First-principles data

At the vdW-DF-C09 level, a Mg$_{2}$TaN$_{3}$(110) slab [#15] (d$_{slab}$ = 9.9 Å) shows an electron affinity χ of 2.30 eV.

According to DFT (PBEsol), a Ba$_{2}$InO$_{3}$Cl(100) slab [#129] (d$_{slab}$ = 4.2 Å) has an electron affinity χ of 2.98 eV.

According to HISS, the (100) surface of CaTl2Br4 [C2/m] (12.2 Å film) has an electron affinity χ of 2.54 eV.

At the DFT (PBEsol) level, a two-dimensional (2D) nanosheet of Hf$_{2}$TiS$_{6}$ shows an electron affinity χ of 5.51 eV.

According to HISS, iodine at the astatine position (2-fold site) in a sheet of LaAt$_{3}$ (substitution level 1/24) has an electron affinity χ of 3.44 eV.

According to DFT-LDA, a MgS$_{2}$(11$\bar{2}$0) slab [#166] (d$_{slab}$ = 7.9 Å) has an electron affinity χ of 4.29 eV.

At the TASK level, a Cs$_{2}$LiIrBr$_{6}$(11$\bar{2}$0) slab [#164] (d$_{slab}$ = 14.9 Å) shows an electron affinity χ of 3.18 eV.

At the HISS level, a (101) slab of calcium dichloride (about 14 Å thick, with iodine in place of the outermost chlorine) shows an electron affinity χ of 2.16 eV.

At the mBEEF level, the (100) surface of CsLiCdTe2 [I-4m2] (11.5 Å film) shows an electron affinity χ of 2.97 eV.

According to r2SCAN meta-GGA, the (10-10) surface of RbKNaSb [P-3m1] (14.6 Å film) has an electron affinity χ of 2.35 eV.

At the HSE06 hybrid DFT level, Pt substituting for Rh in a sheet of RhAlCl6 (1 in 4) shows an electron affinity χ of 4.93 eV.

At the rev-vdW-DF2 level, a two-dimensional (2D) nanosheet of CaTlSCl [#160] (2-layer) (remark: doubtful) shows an electron affinity χ of 6.22 eV.

At the rMS-RPBEl level, a two-dimensional (2D) nanosheet of Sn$_{2}$HfSiO$_{6}$ [#146] (3-layer) (remark: doubtful) shows an electron affinity χ of 2.11 eV.

At the DFT (PBEsol) level, the (100) surface of InGaSSe [Pmn21] (7.8 Å film) shows an electron affinity χ of 4.66 eV.

At the PBE0@PBE level, a sheet of BiSb3Te6 [Pm] (2 layers) shows an electron affinity χ of 3.96 eV.

At the optB88-vdW level, a two-dimensional (2D) nanosheet of AsS$_{2}$ [#5] (2-layer) (remark: doubtful: the cells may differ in a second way, such as a distortion that only some of them made, so their differences needn't come from the stated change) shows an electron affinity χ of 3.74 eV.